DFT results

- Pt3AuZn2 in P4/mmm, (110) surface, 10.1 Å film: TASK computed bandgap energy 0.00 eV
- orthorhombic Zn8SeTe7 in Pmm2, orthorhombic: DFT (r2SCAN) computed bandgap energy 1.53 eV
- orthorhombic MoRu6Al5(001) in Immm, orthorhombic, thickness t = 6.3 Å: HISS computed bandgap energy 0.00 eV
- Au3In2Sn in P21/m, (010) surface, 5.8 Å film: HSE03 computed bandgap energy 0.00 eV
- monoclinic Ag4Fe2Sn2Se7S in Pm, monoclinic: hybrid DFT (HSE06) (remark: not the ground state) computed bandgap energy 0.58 eV
- Mg5Cu, (10-10) thin film, ~9 Å thick ({11-20} of the parent hexagonal lattice): TM computed bandgap energy 0.00 eV
- La2NiAu2 in C2/m, (001) surface, 10.5 Å film: hybrid DFT (HSE06) computed bandgap energy 0.00 eV
- orthorhombic Ta4Ga2C(100) in Pbam, orthorhombic, thickness t = 10.8 Å: r2SCAN+SOC computed bandgap energy 0.00 eV